reaction Ir(EtCp)(chd)* → Ir(chd)* + (EtCp)* on Ir(211) precovered with 1.6 (EtCp) per nm², 1.82 nm² cell, chd: 1,3-cyclohexadiene
functional: rev-vdW-DF2
remark: the barrier may be far too high, as the path may not begin at the reactant's lowest pose
transition-state Ir–C bond length for the bond being broken: 2.58 Å
modulus of the imaginary harmonic frequency of the transition structure on a rigid slab: 91 1/cm
net atomic Bader charges summed over the adsorbate in the transition state: -0.36 e
zero-point energy correction to the forward activation energy: 0.02 eV

reaction Ir(C2H4)2(Cp)* → Ir(C2H4)2* + (Cp)* on Si-terminated IrSi(011) (axes b < a < c)
functional: rev-vdW-DF2
remark: the barrier may be far too high, as the path may not begin at the reactant's lowest pose; DFT didn't follow the whole path
transition-state Ir–C bond length for the bond being broken: 2.23 Å
modulus of the imaginary harmonic frequency of the transition structure on a rigid slab: 27 1/cm
net atomic Bader charges summed over the adsorbate in the transition state: -0.86 e
zero-point energy correction to the forward activation energy: -0.05 eV